Simulation summary

LiTi2N3 [Immm]
functional: r²SCAN
ΔHf: -1.6 eV per atom

Na2Co(SeO4)2 [P-1]
functional: r²SCAN+U
ΔHf: -1.3 eV per atom